Simulation summary

| compound | case | theory | remark | result |
|---|---|---|---|---|
| aqueous-phase reaction of F⁻ with the gallium silicate model cluster Si(OH)$_3$–OGa(OH)$_2$(H$_2$O) that breaks the Si–O bond | 3 further explicit waters, etchant at 1 mol/L, associative path | ωB97M-V/SMD//B3LYP-D4 | this method missed its lab check; includes the metal's uptake of water; the metal may hold too few waters; forms with a further bridge, which can be much lower, were left out | E$_{el}$(reactant complex) − E$_{el}$(separated reactants) -98.9 kJ mol⁻¹; electronic energy of the first transition state (Si-F bond formation) relative to the separated reactants -24.1 kJ mol⁻¹; E$_{el}$(adduct intermediate) − E$_{el}$(separated reactants) -91.1 kJ mol⁻¹; E$_{el}$(TS2, Si–O cleavage) − E$_{el}$(separated reactants) -76.4 kJ mol⁻¹; electronic energy of the product complex relative to the isolated reactants -89.6 kJ mol⁻¹ |
| the aqueous cleavage of the Si-Si bond of SiH2(SiH3)-SiH3 (a cluster model of silicon) by F⁻ | 3 further explicit waters, etchant at 1 mol/L, associative path | ωB97M-V/SMD//B3LYP-D4 | this method missed its lab check | E$_{el}$(reactant complex) − E$_{el}$(separated reactants) -20.9 kJ mol⁻¹; electronic energy of the first transition state (Si-F bond formation) relative to the separated reactants 2.4 kJ mol⁻¹; electronic energy of the first intermediate (adduct) relative to the separated reactants -4.2 kJ mol⁻¹; electronic energy of the post-cleavage intermediate Int2 (new ligand on the central atom) relative to the separated-reactant asymptote 36.3 kJ mol⁻¹; electronic energy of the third transition state relative to the separated reactants (Si-O forms and H transfer) 47.0 kJ/mol; electronic energy of the product complex relative to the isolated reactants -85.4 kJ mol⁻¹ |
| hydrolysis of the Si-H bond of SiH(GeH$_3$)$_2$-H (SiGe cluster model) in water | 3 further explicit waters, in pure water, direct path with no adduct | ωB97M-V/SMD//B3LYP-D4 | this method missed its lab check | E$_{el}$(reactant complex) − E$_{el}$(separated reactants) -24.3 kJ mol⁻¹; electronic energy of the transition state relative to the separated reactants (Si-O forms, Si-H breaks and 4 H transfers) 91.7 kJ/mol; electronic energy of the product complex relative to the isolated reactants -49.5 kJ mol⁻¹ |
| F⁻-assisted reaction SiF$_3$-OSiH$_3$ + H2O (aq, Si-O cleavage, SiO$_2$ cluster model) | 3 further explicit waters, etchant at 1 mol/L, associative path | ωB97M-V/SMD//B3LYP-D4 | this method missed its lab check | E$_{el}$(reactant complex) − E$_{el}$(separated reactants) -30.5 kJ mol⁻¹; electronic energy of the first intermediate (adduct) relative to the separated reactants -103.7 kJ mol⁻¹; electronic energy at the second saddle point (forming Si···O bond) with the separated reactants taken as zero -84.6 kJ mol⁻¹; E$_{el}$(INT2, adduct) − E$_{el}$(separated reactants) -111.6 kJ mol⁻¹; ΔE$_{elec}$ of the third TS (2 H transfers) relative to the isolated reactants -71.9 kJ mol⁻¹; third-intermediate (adduct) electronic energy relative to the reactants at infinite separation -78.1 kJ mol⁻¹ |
| HF$_2$⁻-mediated Sc–O bond scission in the Sc$_2$O$_3$ model cluster Sc(OH)$_2$(H$_2$O)-OSc(OH)$_2$(H$_2$O) in water | 3 further explicit waters, etchant at 1 mol/L, a path on which the metal first binds the new group | ωB97M-V/SMD//B3LYP-D4 | this method missed its lab check; includes the metal's uptake of water; the metal may hold too few waters; forms with a further bridge, which can be much lower, were left out | E$_{el}$(reactant complex) − E$_{el}$(separated reactants) -149.7 kJ mol⁻¹; electronic energy of the first transition state (Sc-F bond formation) relative to the separated reactants -133.5 kJ mol⁻¹; first-intermediate electronic energy (after the metal binds a new group other than water, before bond cleavage) referenced to the reactants at infinite separation -214.6 kJ mol⁻¹; electronic energy at the second saddle point (forming Sc···F bond) with the separated reactants taken as zero -170.5 kJ mol⁻¹; electronic energy of the second intermediate (bond intact, new non-water ligand on the metal) relative to separated reactants -238.8 kJ mol⁻¹; ΔE$_{elec}$ of the third TS (2 H transfers) relative to the isolated reactants -181.2 kJ mol⁻¹ |
| the aqueous cleavage of the Si-N bond of Si(NHSiH3)3-NH2 (a cluster model of silicon nitride) by H3PO4 with H3O⁺ | 3 further explicit waters, etchant at 1 mol/L, its parts already together, associative path | ωB97M-V/SMD//B3LYP-D4 | this method missed its lab check | E$_{el}$(reactant complex) − E$_{el}$(separated reactants) -83.4 kJ mol⁻¹; electronic energy of the first transition state (Si-O bond formation) relative to the separated reactants -90.1 kJ mol⁻¹; electronic energy of the first intermediate (adduct) relative to the separated reactants -101.2 kJ mol⁻¹; electronic energy of the second transition state (hydrogen transfer) with respect to the isolated reactants -95.9 kJ mol⁻¹; E$_{el}$(INT2, adduct) − E$_{el}$(separated reactants) -138.9 kJ mol⁻¹; third-step (Si–N bond scission) transition-state electronic energy relative to the reactants at infinite separation -103.4 kJ mol⁻¹ |
| the aqueous cleavage of the Ge-Sn bond of Ge(OH)3-SnH3 (a cluster model of GeSn) by water | 3 further explicit waters, in pure water, associative path | ωB97M-V/SMD//B3LYP-D4 | this method missed its lab check | E$_{el}$(reactant complex) − E$_{el}$(separated reactants) -35.7 kJ mol⁻¹; electronic energy ΔE of transition state 1 (2 hydrogen transfers and Ge–O bond formation) referenced to the free reactants 36.9 kJ mol⁻¹; electronic energy of the first intermediate (adduct) relative to the separated reactants 32.4 kJ mol⁻¹; E$_{el}$(TS2, Ge–Sn cleavage) − E$_{el}$(separated reactants) 78.2 kJ mol⁻¹; electronic energy of the post-cleavage intermediate Int2 (new ligand on the central atom) relative to the separated-reactant asymptote 67.0 kJ mol⁻¹; E$_{elec}$(TS3, H transfer) − ΣE_elec(isolated reactants) 100.0 kJ mol⁻¹ |
| the aqueous oxidation of the Si-H bond of Si(SiH3)3-H (a cluster model of silicon) by H2O2 with H3O⁺ | 3 further explicit waters, etchant at 1 mol/L, its parts already together, one-step oxidation | ωB97M-V/SMD//B3LYP-D4 | this method missed its lab check | E$_{el}$(reactant complex) − E$_{el}$(separated reactants) -23.2 kJ mol⁻¹; electronic energy of the product complex relative to the isolated reactants -440.4 kJ mol⁻¹ |
| the aqueous cleavage of the Si-O bond of Si(OSiH3)(CH3)2-OSiH3 (a cluster model of a low-k organosilicate) by HF | 3 further explicit waters, etchant at 1 mol/L, associative path | ωB97M-V/SMD//B3LYP-D4 | this method missed its lab check | E$_{el}$(reactant complex) − E$_{el}$(separated reactants) -22.8 kJ mol⁻¹; electronic energy ΔE of transition state 1 (2 hydrogen transfers and Si–F bond formation) referenced to the free reactants 29.3 kJ mol⁻¹; E$_{el}$(adduct intermediate) − E$_{el}$(separated reactants) 20.1 kJ mol⁻¹; electronic energy of TS2 (Si–O bond cleavage and 2 H transfers) relative to separated reactants 27.1 kJ mol⁻¹; electronic energy of the product complex relative to the isolated reactants -38.2 kJ mol⁻¹ |
| aqueous cleavage of the Ge-N bond of Ge(OH)3-NHGeH3 (a cluster model of germanium oxynitride) by acid hydrolysis with H3O⁺ | 3 further explicit waters, etchant at 1 mol/L, associative path | ωB97M-V/SMD//B3LYP-D4 | this method missed its lab check | E$_{el}$(reactant complex) − E$_{el}$(separated reactants) -87.5 kJ mol⁻¹; electronic energy of the first transition state (Ge-O bond formation) relative to the separated reactants -79.0 kJ mol⁻¹; electronic energy of the first intermediate (adduct) relative to the separated reactants -99.9 kJ mol⁻¹; electronic energy of the second transition state (hydrogen transfer) with respect to the isolated reactants -80.5 kJ mol⁻¹; E$_{el}$(INT2, adduct) − E$_{el}$(separated reactants) -83.0 kJ mol⁻¹; electronic energy of the third transition state relative to the separated reactants (Ge-N breaks and 2 H transfers) -47.4 kJ/mol |
| aqueous reaction in which HF breaks the Ge-Ge bond of the Ge model cluster Ge(GeH$_3$)$_2$(OH)-GeH$_3$ | 3 further explicit waters, etchant at 1 mol/L, direct path with no adduct | ωB97M-V/SMD//B3LYP-D4 | this method missed its lab check | E$_{el}$(reactant complex) − E$_{el}$(separated reactants) -36.9 kJ mol⁻¹; electronic energy of the first transition state relative to the separated reactants (Ge-F forms, Ge-Ge breaks and 2 H transfers) 80.3 kJ/mol; intermediate's electronic energy (after bond scission and attachment of a new group to the center) referenced to the reactants at infinite separation 78.7 kJ mol⁻¹; electronic energy of the second transition state (hydrogen transfer) with respect to the isolated reactants 80.1 kJ mol⁻¹; electronic energy of the product complex relative to the isolated reactants -49.2 kJ mol⁻¹ |
| aqueous cleavage of the Ge-H bond of GeH(GeH3)2-H (a cluster model of germanium) by F⁻ with NH4⁺ | 3 further explicit waters, etchant at 1 mol/L, its parts already together, direct path with no adduct | ωB97M-V/SMD//B3LYP-D4 | this method missed its lab check | E$_{el}$(reactant complex) − E$_{el}$(separated reactants) -29.6 kJ mol⁻¹; electronic energy of the transition state relative to the separated reactants (Ge-F forms, Ge-H breaks and H transfer) 112.5 kJ/mol; electronic energy of the product complex relative to the isolated reactants 13.6 kJ mol⁻¹ |
| the aqueous cleavage of the Si-N bond of Si(NH2)2(OH)-N(SiH3)2 (a cluster model of silicon nitride) by acid hydrolysis with H3O⁺ | 3 further explicit waters, etchant at 1 mol/L, associative path | ωB97M-V/SMD//B3LYP-D4 | this method missed its lab check | E$_{el}$(reactant complex) − E$_{el}$(separated reactants) -82.6 kJ mol⁻¹; electronic energy of the first transition state (Si-O bond formation) relative to the separated reactants -72.0 kJ mol⁻¹; electronic energy of the first intermediate (adduct) relative to the separated reactants -89.3 kJ mol⁻¹; electronic energy of TS2 (3 H transfers) relative to the separated reactants -67.2 kJ mol⁻¹; E$_{el}$(INT2, adduct) − E$_{el}$(separated reactants) -151.2 kJ mol⁻¹; E$_{elec}$ of the Si–O bond-forming transition state TS3 relative to the sum of the isolated reactant energies -123.2 kJ mol⁻¹ |
| aqueous-phase attack of the NH$_2$O⁻ ion that cleaves the Si–N bond of Si(NH$_2$)$_3$-NHSiH$_3$ (a cluster representing silicon nitride) | 3 further explicit waters, etchant at 1 mol/L, associative path | ωB97M-V/SMD//B3LYP-D4 | this method missed its lab check | E$_{el}$(reactant complex) − E$_{el}$(separated reactants) -43.9 kJ mol⁻¹; electronic energy of the first transition state (Si-O bond formation) relative to the separated reactants -15.7 kJ mol⁻¹; electronic energy of the first intermediate (adduct) relative to the separated reactants -47.1 kJ mol⁻¹; electronic energy of the second transition state (hydrogen transfer) with respect to the isolated reactants -7.0 kJ mol⁻¹; E$_{el}$(INT2, adduct) − E$_{el}$(separated reactants) -14.0 kJ mol⁻¹; third-step (Si–N bond scission) transition-state electronic energy relative to the reactants at infinite separation -12.1 kJ mol⁻¹ |
| aqueous cleavage of the Si-O bond of Si(OH)2F-OSi(OH)3 (a cluster model of SiO2) by water (helped by acetic acid) | 3 further explicit waters, etchant at 1 mol/L, associative path | ωB97M-V/SMD//B3LYP-D4 | this method missed its lab check | E$_{el}$(reactant complex) − E$_{el}$(separated reactants) -75.1 kJ mol⁻¹; electronic energy of the first transition state (Si-O bond formation) relative to the separated reactants -49.0 kJ mol⁻¹; electronic energy of the first intermediate (adduct) relative to the separated reactants -57.7 kJ mol⁻¹; electronic energy of TS2 (2 H transfers) relative to the separated reactants -3.9 kJ mol⁻¹; E$_{el}$(INT2, adduct) − E$_{el}$(separated reactants) -36.8 kJ mol⁻¹; third-step (Si–O bond scission) transition-state electronic energy relative to the reactants at infinite separation -26.3 kJ mol⁻¹ |
| wet-etch step in which aqueous HF$_2$⁻ breaks the Ge-Si bond of Ge(OSiH$_3$)(SiH$_3$)$_2$-SiH$_3$ (cluster model for SiGe with native oxide on top) | 3 further explicit waters, etchant at 1 mol/L, associative path | ωB97M-V/SMD//B3LYP-D4 | this method missed its lab check | E$_{el}$(reactant complex) − E$_{el}$(separated reactants) -33.4 kJ mol⁻¹; electronic energy ΔE of transition state 1 (2 hydrogen transfers and Ge–F bond formation) referenced to the free reactants -20.9 kJ mol⁻¹; E$_{el}$(adduct intermediate) − E$_{el}$(separated reactants) -28.2 kJ mol⁻¹; electronic energy of the second transition state relative to the separated reactants (Ge-F forms, Ge-Si breaks and 2 H transfers) 91.5 kJ/mol; electronic energy of the product complex relative to the isolated reactants -70.7 kJ mol⁻¹ |